We ran HSE06-D3(BJ)//r2SCAN+rVV10 on the reaction Ru(tmm)(CO)3 → Ru(tmm)(CO)2* + CO (Ru(tmm)(CO)3 = tricarbonyl(trimethylenemethane)ruthenium) at a full inhibitor layer of butyltrihydroxysilane (bound by Si(nBu)(OH)3 → SiC4H11O3* + H*; 2.8 per nm²), less one molecule per cell, on SiOCH, modeled as methylated amorphous SiO<sub>2</sub> with 2.8 Si-CH<sub>3</sub> and 1.4 OH per nm² (1.45 nm² cell) (remark: not checked against measurements; from a constrained structure, not a true saddle; one patch of a glass that a learned potential made; the slab may have a lower form) and found that its transition-state energy (relative to the separated reactants) is 1.35 eV, its activation barrier (from the adsorbed state) is 2.16 eV and its shift of the transition-state energy by the inhibitor (inhibited less uninhibited surface, each at its best site) is 0.19 eV.